Compound  Symmetry  Functional  Result
Nb3TaCO3  No. 160  PBE  electronic DOS in a window of about ±0.2 eV centered on the Fermi energy 0.440 states/eV per atom
NbTaTiC3  No. 164  SCAN  electronic DOS in a window of about ±0.4 eV centered on the Fermi energy 0.298 states/eV per atom